DFT results

rhombohedral FrTlH in R-3m
functional: r2SCAN+rVV10
N(E_F): 0.063 per eV per atom

tetragonal Ti2CuSn in P4/mmm
functional: r²SCAN
N(E_F): 0.28 per eV per atom

tetragonal TlOsO4 in I41/a
functional: r²SCAN
N(E_F): 0.074 per eV per atom

tetragonal La5Ni2Bi in I4/mcm
functional: r²SCAN
N(E_F): 0.89 per eV per atom

MgCuAu14 in P4/mmm
functional: r²SCAN
N(E_F): 0.27 per eV per atom

tetragonal CaLaNiO4 in I4mm
functional: r2SCAN+U
N(E_F): 0.12 per eV per atom

orthorhombic YZn in Pnma
functional: r²SCAN
N(E_F): 0.64 per eV per atom

tetragonal BaPd3As in P4/nmm
functional: r²SCAN
N(E_F): 0.53 per eV per atom

TlSr2CaCu2O7 in P4/mmm
functional: r²SCAN
N(E_F): 0.15 per eV per atom

monoclinic La3Pt4Zn2 in C2/m
functional: r²SCAN
N(E_F): 0.57 per eV per atom

cubic Ba4Si23 in Pm-3n
functional: r²SCAN
N(E_F): 0.58 per eV per atom

monoclinic Mg3In4Sn in C2/m
functional: r²SCAN
N(E_F): 0.44 per eV per atom

orthorhombic FeCoAl12 in Amm2
functional: r²SCAN
N(E_F): 0.33 per eV per atom

Sr2MnReO6 in P21/c
functional: r2SCAN+U
N(E_F): 0.17 per eV per atom

tetragonal La2Rh4AuGe3 in P-4m2
functional: r²SCAN
N(E_F): 0.49 per eV per atom

tetragonal Ca2RhIn8 in P4/mmm
functional: r²SCAN
N(E_F): 0.37 per eV per atom